HSE06 predicts that orthorhombic ZnScGaO4 [Imma] has a ΔHf of -2.45 eV atom⁻¹.
r2SCAN+rVV10, against HSE06's band edges gives Fe on Sb's site in Sb3AsS6 [Pmc21] a donor energy level below the bottom of the conduction band of 0.92 eV, an acceptor ionisation energy (EA − EV) of 1.09 eV and a deepest defect transition level, from the nearer of the VBM and CBM of 0.53 eV.
r2SCAN+rVV10 gives orthorhombic KNaAg2GeS4 [F222] a volume of 23.1 Å³ per atom.
r2SCAN+U gives tetragonal CrSnAsO6 [P4_2nm] a surface V_O formation energy of 2.13 eV.
r²SCAN predicts that the (111) surface of Co2NbGa [P4/mmm] (remark: on (111), next to Co, Ga and Nb) has a dissociative adsorption barrier of gas-phase N2 (r2SCAN) of 0.32 eV, a r2SCAN activation energy for dissociation of adsorbed N2 of 1.00 eV, a r2SCAN transition-state energy for N2 dissociation of 0.323 eV and an E_ads(dissociated N2, adjacent fragments, r2SCAN) of -1.21 eV.
r²SCAN predicts that a (10-14)-oriented rhombohedral CdAlBiTe surface [R3m] has a γ_surf of 0.48 J/m2.
r2SCAN+rVV10 predicts that a (0001)-oriented trigonal Bi2Se surface [P-3m1] has a workfunction of 4.64 eV.
r²SCAN predicts that a (101)-oriented monoclinic AgSbTe surface [C2/m] has a workfunction of 4.99 eV.
G0W0 from r2SCAN, before the exciton gives rhombohedral Sc3GaO6 [R-3] a one-shot GW bandgap before subtracting the exciton binding energy of 7.14 eV.
r2SCAN+U predicts that BaFe2(PO4)2 [P21/c] (element: O, face: (1 0 0)) has a surface V_O formation energy of 4.23 eV.
r²SCAN predicts that triclinic Sc2Se5O13 [P-1] has a volume of 13.8 Å³ per atom.
r²SCAN predicts that a (112)-oriented orthorhombic Hf3Se surface [Cmcm] has a γ_surf of 1.64 J/m2.
the study of a defect (r2SCAN+rVV10, against HSE06's band edges) gives Tl on In's site in wurtzite InSb [P63mc] an energy of formation of the defect with the Fermi energy at the gap centre, in the growth limit that favours it of 0.36 eV.
r2SCAN+rVV10 gives orthorhombic Ho5CoBi2 [Pnma] (remark: 4f moments left out) a maximum magnetic moment on an individual atom of 0.63 Bohr magnetons, a magnetization of 0.01 T, an absolute DOS spin polarization at EF of 34 % and a ferromagnetic stabilization energy relative to the lowest competing magnetic order of 5 meV per magnetic atom.
r²SCAN predicts that orthorhombic BaInAs [Pnma] has a calculated band-gap energy of 0.00 eV.
HSE06 predicts that orthorhombic BaTa2O6 (barium metatantalate) [Pmma] has a ΔHf of -3.09 eV atom⁻¹.